pristine anatase TiO$_{2}$(101), etch step *TiCl3 + HCl(g) → *TiCl3-Cl + H (on 1 O) (HCl splitting its H-Cl bond; once the site has reacted with 3 HCl), A = 1.16 nm² per surface cell by r²SCAN+rVV10 (remark: the saddle covers only a later part of the step; the saddle may be that of another motion) => Bader charge of the reacting O atom at the transition state -1.17 e, Bader charge of the reacting Ti atom at the transition state 2.23 e, Bader charge of the reacting Cl atom at the transition state -0.33 e, Bader charge of the reacting H atom at the transition state 0.34 e
one added water molecule (whole or as two hydroxyls) in amorphous In-Zn oxide (In:Zn = 1:5), at a site beside a void where it rests at charge 0 as two hydroxyls, with O bonded to Zn at 1.94 Å, Zn at 1.98 Å, Zn at 2.30 Å, and O bonded to Zn at 1.97 Å, Zn at 2.16 Å, Zn at 2.22 Å by HSE06 (remark: a learned potential made the glass; not checked against measurements, and a related check on crystals missed; one site in one model) => energy as two hydroxyls less that as the whole molecule -1.09 eV
amorphous indium gallium zinc oxide with an atomic ratio of In:Ga:Zn = 5:1:3, Zn atom (bonded to 4 O; 3.81 Å from the defect) at an O vacancy holding one H (charge +1; as H on metal; the missing O was bonded to 3 In and 1 Ga; nearest metals Ga at 1.8 Å, In at 2.2 Å, In at 2.3 Å, In at 2.3 Å and In at 3.4 Å) by HSE06 on r²SCAN geometries (remark: such values missed their lab check; a learned potential made the glass; the sign means little, as η is near 1) => quadrupole coupling C_Q of ⁶⁷Zn 13.2 MHz
gas-phase dissociative ionization e⁻ + RuCpCl(CO) → RuCp(CO) + Cl⁺ + 2 e⁻ by r²SCAN-D4//ωB97X-D3(BJ) (remark: not checked against measurements) => thermochemical threshold energy at 0 K 17.17 eV
Al(Me-amd)(C2H5)2 adsorbed on Al-terminated θ-CuAl2(001), Me-amd: N,N'-dimethylacetamidinate by rev-vdW-DF2 => shortest bond from adsorbate N to surface Al 1.95 Å, shortest bond from adsorbate C to surface Al 2.11 Å, longest Al-C bond length within the adsorbate 2.51 Å, longest C-C bond length within the adsorbate 1.54 Å, Al-N bond length within the adsorbate 1.98 Å, longest C-N bond length within the adsorbate 1.54 Å
bare W(110), N atom (in C6H17N3Si; bonded to 2 C and Si, and to W of the surface; N-C 1.47 to 1.48 Å, N-Si 1.85 Å, N-surface W 2.31 Å) of reacted SiH(NMe2)3 (split into C6H18N3Si (on W) and H (on W)), coverage 0.88 per nm² by PBEsol ΔSCF on r²SCAN+rVV10 geometries (remark: its lab check passed, but had no case like this; other products may be lower) => core-level N 1s binding energy (from the Fermi level, calibrated to one measured line) 399.26 eV
SiCl$_{3}$CH$_{3}$(ads) → SiCl$_{2}$CH$_{3}$(ads) + Cl(ads) on the Ni(111) surface by r²SCAN+rVV10//rev-vdW-DF2 (remark: not checked against measurements) => reaction energy (each species adsorbed separately) -1.79 eV
gas-phase ion-pair formation e⁻ + AlH2(hmds) → AlH(hmds)⁺ (rearranged) + H⁻ + e⁻, hmds: bis(trimethylsilyl)amido by ωB97M-V//ωB97X-D3(BJ) (remark: not checked against measurements) => thermochemical threshold energy at 0 K 8.39 eV
Si, V$_{Si}$-mediated B$_{Si}$ diffusion, path: the lowest for long-range travel, charge -1 by HSE06 => migration barrier 2.21 eV
the gas-phase reaction Al(CH3)BrCl → AlCl + CH3Br by ωB97M(2)//PBE0-D3(BJ) (remark: the same calculation in ωB97M-V missed its lab check on main-group barriers; the program warned about an electronic state) => activation enthalpy at 298 K (one step) 425.3 kJ/mol
the gas-phase dissociation CF2=CFCH=CH2 → CF2CFCHCH + H, parent molecule: 1,1,2-trifluoro-1,3-butadiene by CCSD(T)//ωB97X-D3(BJ) (remark: not checked against measurements) => bond dissociation energy at 0 K 4.82 eV
monoclinic HfO2 in P21/c, Mn on Hf's site, charge -2, spin 5/2, about C1 symmetry, nucleus: Hf with 7 O at 1.96 to 2.28 Å, 3.83 Å from the atom with the most spin by HSE06 => net spin on the atom (in its Voronoi cell) 0.009 electrons, net d spin on the atom (in its PAW sphere) 0.009 electrons
the reaction Ru(C6H6)* → Ru(cyclo[CCHCHCHCHCH])* + H* on Al-terminated RuAl(100) by harmonic transition-state theory on rev-vdW-DF2 (remark: this method missed its lab check on barriers) => log10 of the forward rate constant in s⁻¹ (200 °C) -8.7, log10 of the forward rate constant in s⁻¹ (300 °C) -4.9, log10 of the forward rate constant in s⁻¹ (400 °C) -2.3, log10 of the backward rate constant in s⁻¹ (300 °C, per site at unit coverages) 3.5
beta-Si$_{3}$N$_{4}$, H$_{i}$–V$_{N}$ center, most stable geometry for each charge state by HSE06 (remark: it may have changed its form; not checked against measurements) => change in formation energy at +2% biaxial strain in the (001) plane (charge +2, Fermi level at the valence band top) -484 meV
SiI$_{2}$CH$_{2}$CHCH$_{2}$ on the Si-terminated IrSi(011) surface (axes b < a < c) by r²SCAN+rVV10//rev-vdW-DF2 (remark: the same calculation in rev-vdW-DF2 missed its lab check; some starts fell apart, so it may be short-lived) => formation energy (against CH4(g), SiH4(g), HI(g) and H2(g)) -1.27 eV
InGaZnO$_{4}$ in a low-density amorphous state at 4.75 g/cm³, O atom (bonded to 2 In and 1 Zn; 2.67 Å from the defect) at interstitial H (charge -1; as a hydroxyl; nearest metals Zn at 2.6 Å, In at 2.7 Å, Ga at 2.7 Å, Zn at 2.8 Å and Ga at 2.9 Å) by r2SCAN (remark: such values missed their lab check; a learned potential made the glass; metals trap two of the electrons, and in HSE06 such forms are almost never as stable as charge +1; includes a lasting rearrangement of the glass) => quadrupole coupling C_Q of ¹⁷O 5.28 MHz, field-gradient asymmetry η 0.63
Ir(111)-(2×2) with 0.25 ML of O in fcc sites, C atom (in C9H15Pt; bonded to H, 2 C and Pt, and to Ir of the surface) of the adsorbed product of the step Pt(MeCp)Me3 → C9H15Pt* + H* (Pt(MeCp)Me3 dissociates at a C-H bond of the ring's methyl), surface concentration Γ = 0.98 nm⁻² by r²SCAN ΔSCF on r²SCAN+rVV10 geometries (remark: its lab check passed, but had no case like this; the product may have lower forms) => core-level C 1s binding energy (from the Fermi level, calibrated to one measured line) 284.29 eV
Σ81 (778)[1-10] symmetric tilt grain boundary in bcc Mo by r2SCAN (remark: this method missed its lab check) => grain boundary energy 2.105 J/m², excess volume per area 0.25 Å
Ga$_{0.75}$Sc$_{0.25}$N (wurtzite), Gd content 4.17% of cation sites, zero stress, one Ga$_{34}$Sc$_{12}$Gd$_{2}$N$_{48}$ special quasirandom structure (SQS) by r2SCAN (remark: the same calculation in r2SCAN+rVV10 missed its lab check) => optical permittivity perpendicular to c 5.78, optical permittivity along c 5.89
wurtzite Al0.67Sc0.33N with La on 16.7% of the cation sites, (0001) film at +1% biaxial strain, one quasi-random Al24Sc16La8N48 cell, single domain by LDA (remark: not checked against measurements) => piezoelectric constant e33 2.56 C/m², piezoelectric constant e31 -0.71 C/m², piezoelectric constant e15 -0.46 C/m², piezoelectric constant e31,f of a clamped film -2.41 C/m²
quartz (SiO$_{2}$) in P3$_{2}$21, Na$_{i}$–Ge$_{Si}$ center, charge +1, atom: O with 1 Si at 1.64 Å, 1 Ge at 1.76 Å and 1 Na at 2.39 Å, 1.8 Å from the defect by r²SCAN ΔSCF (remark: such values missed their lab check) => core-level O 1s binding-energy shift (relative to the perfect crystal) 1.00 eV, initial-state part of the O 1s shift (relative to the perfect crystal) 1.45 eV, final-state (screening) part of the O 1s shift (relative to the perfect crystal) -0.45 eV
reaction Ru(PhEt)(chd)* + O* → Ru(cyclo[C(CH2CH2)CHCHCHCHCH])(chd)* + OH* on Ru(10-15), PhEt: ethylbenzene, chd: 1,3-cyclohexadiene by rev-vdW-DF2 (remark: this method missed its lab check; a bond is so stretched that an adsorbate may be little more than its pieces; the barrier may be far too high, as the path may not begin at the reactant's lowest pose) => activation barrier from the separately adsorbed reactants 1.82 eV
arsenic–niobium neutral-atom pair in isolation, lowest electronic state obtained, classical binary collision, repulsive part of the potential only, energy in the centre-of-mass frame by scalar-relativistic CCSD(T) (remark: not checked against measurements) => momentum-transfer cross section (at 100 eV) 4.51 Å², momentum-transfer cross section (at 300 eV) 2.79 Å², momentum-transfer cross section (at 1000 eV) 1.48 Å², momentum-transfer cross section (at 3000 eV) 0.797 Å²
Al in Fm-3m, in shear on (110) along [001], other stresses relaxed by r2SCAN => distance between the Al-Al neighbours that the load stretches most (at 0% shear strain) 2.820 Å, distance between the Al-Al neighbours that the load stretches most (at 1.4% shear strain) 2.834 Å, distance between the Al-Al neighbours that the load stretches most (at 3.5% shear strain) 2.857 Å, distance between the Al-Al neighbours that the load stretches most (at 7% shear strain) 2.896 Å, distance between the Al-Al neighbours that the load stretches most (at 10.5% shear strain) 2.939 Å, distance between the Al-Al neighbours that the load stretches most (at 14% shear strain) 2.985 Å